## gaseous NiBr2
PBE0-D3(BJ) results
Ni-Br bond distance, center to ligand: 2.190 angstrom
intrinsic atomic orbital partial charge on the central nickel: 1.04 e
net atomic charge of the central nickel atom by Bader partitioning: 0.93 e

## gaseous NiBr2⁻, doublet, anion of: nickel dibromide
ωB97X-D3(BJ) results
Ni–Br interatomic distance (central atom to ligand): 2.292 angstrom
angle between two Ni–Br bonds: 180 °